Simulation summary

ωB97M-V//ωB97X-D3(BJ) run on vapor-phase protolysis VOCl3 + (CH3)3CNH2 -> VO((CH3)3CNH)Cl2 + HCl finished: Eckart tunnelling correction κ for the highest-energy TS at 100 °C = 2, Eckart tunnelling correction κ for the highest-energy TS at 200 °C = 1.5, Eckart tunnelling correction κ for the highest-energy TS at 300 °C = 1.3, Eckart tunnelling correction κ for the highest-energy TS at 400 °C = 1.2
ωB97M-V//ωB97X-D3(BJ) run on the gas-phase protolysis Rh(EtCp)(chd) + HI → Rh(chd)I + EtCpH, EtCpH: 1-ethylcyclopentadiene, chd: 1,3-cyclohexadiene finished: Eckart tunnelling correction κ for the highest-energy TS at 100 °C = 1, Eckart tunnelling correction κ for the highest-energy TS at 200 °C = 1, Eckart tunnelling correction κ for the highest-energy TS at 300 °C = 1, Eckart tunnelling correction κ for the highest-energy TS at 400 °C = 1